Computed values

PBEsol + Boltzmann transport with a constant relaxation time predicts that LaRu2Ge2 in I4/mmm (structure optimized with r2SCAN) (remark: the same calculation in r2SCAN missed its lab check on Hall coefficients for a constant mean free path; so anisotropic that a polycrystal's value can lie far from the mean) has a weak-field ordinary Hall coefficient at 295 K with the magnetic field along the a axis of 3.33 ×10⁻¹⁰ m³/C, a normal Hall coefficient at 295 K in a weak magnetic field parallel to c (negative for n-type conduction) of 4.66 ×10⁻¹⁰ m³/C and an ordinary Hall effect (OHE) coefficient averaged over orientations at 295 K (weak field, negative for electrons) of 3.77 ×10⁻¹⁰ m³/C.
PBEsol + Boltzmann transport with a constant mean free path gives BaCd11 in I41/amd (structure optimized with r2SCAN) (remark: the same calculation in r2SCAN missed its lab check; the mean Hall coefficient's sign depends on the scattering that is assumed) a weak-field ordinary Hall coefficient at 295 K with the magnetic field along the a axis of 2.40 ×10⁻¹⁰ m³/C, a normal Hall coefficient at 295 K in a weak magnetic field parallel to c (negative for n-type conduction) of -5.49 ×10⁻¹⁰ m³/C and an ordinary Hall effect (OHE) coefficient averaged over orientations at 295 K (weak field, negative for electrons) of -0.232 ×10⁻¹⁰ m³/C.